tetragonal AgAs₄Cu₃Sr₂ (space group P4̄m2) was studied in r2SCAN, where its ε_2 at 0.5 eV excluding the intraband (Drude) term equals 48, its ε_2 at 0.75 eV excluding the intraband (Drude) term equals 27, its ε_2 at 1 eV excluding the intraband (Drude) term equals 16, its ε_2 at 1.25 eV excluding the intraband (Drude) term equals 7.5, its ε_2 at 1.5 eV excluding the intraband (Drude) term equals 5.1 and its ε_2 at 2 eV excluding the intraband (Drude) term equals 3.9.

Within r2SCAN+U, orthorhombic K₂Na₂NbO₁₂W₃ (space group Pmm2) is found to have a Nb 4d PDOS at E_F (states/eV/Nb atom) of 0.16, a W 5d PDOS at E_F (states/eV/W atom) of 0.27 and an O 2p PDOS at E_F (states/eV/O atom) of 0.031.

Within r2SCAN, FeZn2Ga (space group I4/mmm) is found to have a mean Fe Bader volume of 13.0 Å3, a mean Zn Bader volume of 13.0 Å3 and a mean Ga Bader volume of 14.1 Å3.

tetragonal AuPt₅Zn₄ (space group P4/mmm) was studied in r2SCAN, where its average imaginary part of the interband relative permittivity (800–2500 nm) equals 21.

Within r2SCAN, cubic Ag₆ClO₈Y (space group Fm3̄m) is found to have a shortest Ag–O bond length of 2.08 angstrom, a shortest Y–O bond length of 2.38 angstrom and a shortest Ag–Cl bond length of 3.50 angstrom.

Within r2SCAN+rVV10, CsHgTe (space group Immm) is found to have an average Bader charge of Cs of 0.76 e, an average Bader charge of Hg of -0.03 e and an average Bader charge of Te of -0.73 e.

Within r2SCAN, trigonal Cu₇Si₂ (space group P3̄m1) is found to have an elastic tensor component C11 of 273 GPa, an elastic tensor component C12 of 129 GPa, an elastic tensor component C13 of 90.7 GPa, an elastic tensor component C33 of 287 GPa, an elastic tensor component C44 of 31.8 GPa and an elastic tensor component C14 of -49.0 GPa.

tetragonal SeZr₂ (space group P4/nmm) was studied in r2SCAN, where its saturation magnetization equals 0.070 T and its spin polarization at the Fermi level equals 37 %.

trigonal CGe₆V₁₀ (space group P3̄1m) was studied in r2SCAN, where its bulk modulus K equals 171 GPa.

Within HSE06, triclinic La₂MoO₁₀Se₂ (space group P1̄) is found to have a calculated band gap E_g of 4.59 eV.

tetragonal AuCuTe₂ (space group I4̄2d) was studied in r2SCAN+rVV10, where its shortest Cu–Te bond length equals 2.51 angstrom and its shortest Au–Te bond length equals 2.68 angstrom.

Within r2SCAN, orthorhombic Co₃Pd₅ (space group Cmmm) is found to have a Fermi-level density of states of 0.65 per eV per atom.

monoclinic ordered Ta₀.₅Nb₀.₅W₂ (space group C2/m) was studied in r2SCAN, where its nearest-neighbour W–W distance equals 2.73 angstrom, its shortest Nb–W bond length equals 2.80 angstrom and its shortest Ta–W bond length equals 2.80 angstrom.

triclinic GaI₆O₁₈Rb₃ (space group P1̄) was studied in r2SCAN, where its number of 4p electrons per rubidium atom in filled states equals 6.0, its occupied Rb 4p band center relative to the valence band maximum equals -8.69 eV, its number of 4s electrons per gallium atom in filled states equals 0.5, its occupied Ga 4s band center relative to the valence band maximum equals -6.82 eV, its number of 4p electrons per gallium atom in filled states equals 0.8 and its occupied Ga 4p band center relative to the valence band maximum equals -4.78 eV.

Within r2SCAN, tetragonal Ga₈PdZr₂ (space group P4/mmm) is found to have a Fermi-level density of states of 0.27 per eV per atom.

Within r2SCAN+rVV10, orthorhombic AuBa₂HfSe₅ (space group Cmc2₁) is found to have a mean Ba Bader volume of 26.3 Å3, a mean Au Bader volume of 26.6 Å3, a mean Hf Bader volume of 13.7 Å3 and a mean Se Bader volume of 31.7 Å3.

Within r2SCAN+U, triclinic FeH₂LiO₁₀P₂V (space group P1) is found to have an energy separation to the next valence band of the same spin of 0.46 eV.

Within r2SCAN, orthorhombic NbTaTiW (space group Cmm2) is found to have a modulus of the Ti atomic spin moment with SO coupling of 0.42 Bohr magnetons.

The Mössbauer hyperfine parameters of 99Ru in orthorhombic CrHf₆Ru₅ (space group Immm) was studied in r2SCAN, where its site-averaged isomer shift δ_IS (rel. to Ru metal) equals -0.07 mm/s.

tetragonal Ir₂PdTi (space group P4/mmm) was studied in r2SCAN, where its reflectivity at 450 nm equals 68 %, its reflectivity at 550 nm equals 65 %, its reflectivity at 633 nm equals 64 % and its reflectivity at 650 nm equals 64 %.

Within r2SCAN, Ti3CoPt2 (space group P4/mmm) is found to have a site-averaged Co spin moment (incl. induced contributions) of 2.15 Bohr magnetons.

Sc4Bi3Te (space group Cmmm) was studied in r2SCAN+rVV10, where its plasma energy equals 3.34 eV, its root mean square (RMS) electron velocity on the Fermi surface equals 5.96 ×10⁵ m/s, its product of resistivity and mean free path equals 26.5 ×10⁻¹⁶ Ω m², its smallest principal plasma frequency equals 3.31 eV, its largest principal plasma frequency equals 3.37 eV and its ρλ along the most favorable axis equals 26.1 ×10⁻¹⁶ Ω m².

triclinic C₁₀H₈Cl₂O₄ (space group P1̄) was studied in r2SCAN+rVV10 shifted to the HSE06 gap, where its n (λ = 589 nm, E at 18° to a) equals 1.57, its n (λ = 589 nm, E at 29° to b) equals 1.85 and its refractive index at 589 nm at 18° to the c axis equals 1.95.

cubic Mn₂SiTi (space group Fm3̄m) was studied in r2SCAN, where its small-sphere absorption in water over the 400–700 nm range equals 8.0 μm²/μm³ and its small-sphere absorption in water over the 700–1350 nm range equals 3.4 μm²/μm³.

C7H5CuN3O2 (space group Pnma) was studied in r2SCAN+rVV10, where its valence band effective density of states N_v at room temperature equals 2.1e+20 per cm³, its energy separation to the next valence band of the same spin equals 0.00 eV and its energy distance to the opposite-spin VBM equals 0.27 eV.

Within r2SCAN+rVV10, orthorhombic I₅RbTl₄ (space group Immm) is found to have an E_form of -0.90 eV/atom.

Within r2SCAN+rVV10, monoclinic Ca₂InPSb (space group P2₁/m) is found to have a small-sphere absorption in water over the 400–700 nm range of 21 μm²/μm³ and a small-sphere absorption in water over the 700–1350 nm range of 5.5 μm²/μm³.

Within r2SCAN, tetragonal Ga₃RhSc₄ (space group P4/mmm) is found to have an E_form of -0.75 eV/atom.

Within r2SCAN+U+rVV10 shifted to the HSE06 gap, rhombohedral FeH₄NO₈S₂ (space group R3) is found to have a static refractive index n(0) of 1.72, an electronic contribution to the dielectric constant of 2.96, a real part of the complex refractive index at 589 nm of 1.76, a birefringence Δn at long wavelengths of 0.002, a double refraction for 589 nm light of 0.004 and an Abbe no. of 21.

trigonal AgAlZn (space group P3m1) was studied in r2SCAN, where its average Bader charge of Ag equals -0.44 e, its average Bader charge of Zn equals 0.09 e and its average Bader charge of Al equals 0.35 e.

orthorhombic Au₂Ge₂LaSr (space group Imm2) was studied in r2SCAN, where its ε_2 at 3 eV excluding the intraband (Drude) term equals 7.6 and its ε_2 at 5 eV excluding the intraband (Drude) term equals 8.9.

Within r2SCAN+rVV10, orthorhombic AsSbSn (space group Imm2) is found to have a small-sphere absorption in water over the 400–700 nm range of 7.6 μm²/μm³ and a small-sphere absorption in water over the 700–1350 nm range of 2.3 μm²/μm³.